crystal & symmetry & case & functional & remark & result \\
\hline
Heusler GaCo$_2$Fe & - & uniaxially strained by +0.75% along [111] & SCAN+rVV10 & - & N(E) within ~0.2 eV of E$_F$ 0.328 states/eV per atom; avg. Fermi velocity v$_F$ 5.503 10⁵ m/s; spin polarization around the Fermi energy 18.35 %; largest local magnetic moment (spin contribution) 2.881 μ_B; elastic strain energy 0.691 meV atom⁻¹; σ (uniaxial, tension positive) 2.655 GPa \\
HfTi2MoN4 & P3m1 & - & r²SCAN & - & N(E) within ~0.2 eV of E$_F$ 0.545 states/eV per atom \\
lanthanum(II) bromide & R3m, #160 & (0001)-plane biaxial strain: -1.2% & r2SCAN+D3(BJ) & doubtful: the average over energy may be far from the value at the Fermi level itself, and can even change the other way & N(E) within ~0.2 eV of E$_F$ 1.466 states/eV per atom \\
SnCeMg & I4/mmm, #139 & - & GGA-PBEsol & - & N(E) within ~0.2 eV of E$_F$ 2.813 states/eV per atom; spin polarization around the Fermi energy 75.53 %; G$_{VRH}$ 34.13 GPa; Hill-averaged Young's modulus 85.16 GPa; single-crystal elastic constant C11 96.56 GPa; single-crystal elastic constant C12 50.96 GPa \\
ScRhZn2 & I4/mmm & on the lattice of ScRhCu2 & HSE & - & N(E) within ~0.2 eV of E$_F$ 0.207 states/eV per atom; avg. Fermi velocity v$_F$ 9.597 10⁵ m/s \\
RhRu$_2$LaB$_2$ & Cmmm, #65 & - & HSE & - & N(E) within ~0.2 eV of E$_F$ 0.304 states/eV per atom \\
HfCo$_2$Si$_2$ & I4/mmm, #139 & (100)-plane biaxial strain: -0.75% & r²SCAN & - & N(E) within ~0.2 eV of E$_F$ 0.434 states/eV per atom; elastic strain energy 1.807 meV atom⁻¹; average in-plane normal stress (+ tensile, − compressive) -2.951 GPa \\
SnPbGe2 & Pmc21 & +1.6% biaxial strain in the (001) plane & HSE & - & N(E) within ~0.2 eV of E$_F$ 0.040 states/eV per atom; elastic strain energy 5.345 meV atom⁻¹; average in-plane normal stress (+ tensile, − compressive) 1.761 GPa \\
CeFeGe3 & I4mm & +1% uniaxial strain along [001] & rev-vdW-DF2 & doubtful: the average over energy may be far from the value at the Fermi level itself, and can even change the other way & N(E) within ~0.2 eV of E$_F$ 1.625 states/eV per atom \\
MoTiN & P4/nmm, #129 & cell parameters taken from HfMoN & SG4 & - & N(E) within ~0.2 eV of E$_F$ 0.632 states/eV per atom \\
TiIrGe & P-6m2 & -1.5% uniaxial strain along [0001] & GGA-PBEsol & - & N(E) within ~0.2 eV of E$_F$ 0.612 states/eV per atom; avg. Fermi velocity v$_F$ 4.597 10⁵ m/s; elastic strain energy 3.626 meV atom⁻¹; σ (uniaxial, tension positive) -5.637 GPa \\
AlB3P2Sb2 & Cmm2 & at 3 GPa & r²SCAN & - & N(E) within ~0.2 eV of E$_F$ 0.019 states/eV per atom \\